Within GGA-PBEsol, a (100) slab of SrTaIr [P4/nmm, #129] (6.8 Å thick) is found to have a surface energy of 1.53 J m-2.
Within HISS, a (100) slab of YCo2Si2 [I4/mmm, #139] (7.7 Å thick) (remark: doubtful: it includes the strain energy of another functional's geometry) is found to have a surface energy of 2.64 J m-2.
Within r²SCAN+D4, a (010) slab of Cd4HgS3Te2 [Cm, #8] (6.5 Å thick) is found to have a surface energy of 0.42 J m-2.
The (110) surface of Sr4Mg3Ag [P4/mmm] (8.6 Å film) was studied in PET-OMAD-S (machine-learned potential), where its surface energy equals 0.42 J m-2.
A (101) slab of Sc2As [P4/nmm, #129] (13.9 Å thick) was studied in HSE (remark: doubtful: it includes the strain energy of another functional's geometry), where its surface energy equals 1.62 J m-2.
A (110) slab of In2TeS [Pmn2_1, #31] (15.6 Å thick) was studied in rMS-RPBEl (remark: doubtful: it includes the strain energy of another functional's geometry), where its surface energy equals 0.13 J m-2.
Within rev-vdW-DF2, the (110) surface of CaSn2S3 [I4/mmm] (8.6 Å film) (remark: doubtful: it includes the strain energy of another functional's geometry) is found to have a surface energy of 0.47 J m-2.
Within vdW-DF2, a (100) slab of La2PdO2 [I4/mmm, #139] (3.9 Å thick) (remark: doubtful: it includes the strain energy of another functional's geometry) is found to have a surface energy of 0.73 J m-2.
A (10-10) slab of Sc6MoAs2 [P-62m, #189] (6.3 Å thick) was studied in HSE (remark: doubtful: it includes the strain energy of another functional's geometry), where its surface energy equals 1.02 J m-2.
Within MACE-MPA-0 (machine-learned potential), a (001) slab of UAs [Fm-3m, #225] (17.1 Å thick) is found to have a surface energy of 0.94 J m-2.
Within DFT-LDA, a (110) slab of MgPtCuIn [F-43m, #216] (11.2 Å thick) (remark: doubtful: it includes the strain energy of another functional's geometry) is found to have a surface energy of 1.17 J m-2.
The (010) surface of Ca2Mn2P2N [C2/m] (5.5 Å film) was studied in MACE-MPA-0 (machine-learned potential), where its surface energy equals 1.31 J m-2.
The (10-11) surface of MgBe2N2 [P-3m1] (11.4 Å film) was studied in r²SCAN+D3(BJ)-ATM, where its surface energy equals 1.46 J m-2.
The (10-10) surface of Mg3Y3Au2Ga [P-62m] (19.7 Å film) was studied in MS-PBEl (remark: doubtful: it includes the strain energy of another functional's geometry), where its surface energy equals 1.29 J m-2.
Within r²SCAN, a (010) slab of La6PtSe5 [C2/m, #12] (6.4 Å thick) is found to have a surface energy of 0.86 J m-2.
Within r²SCAN, a (100) slab of In3Ga2As5 [C2, #5] (4.7 Å thick) is found to have a surface energy of 0.99 J m-2.